{"formula": "NH2/NH-terminated amorphous Si3N4 (4.3 NH2/nm², 4.3 NH/nm²)", "case": "reaction N-H* + SiHCl3 → N-SiHCl2* + HCl, 1.16 nm² supercell, gas pressure 10 Pa", "xc": "transition-state theory on r2SCAN+rVV10", "remark": "not checked against measurements; its edge-sharing tetrahedra may be unusually reactive; one patch of a glass that a learned potential made; the adsorbed by-product has given its proton to another atom; the slab has a lower form", "Arrhenius activation energy for desorption of the gaseous product at 250 °C [eV]": 0.72, "log10 A (s⁻¹) for desorption of the gaseous product at 250 °C": 16.5, "log10 of the desorption rate constant of the gaseous product in s⁻¹ at 250 °C": 9.5}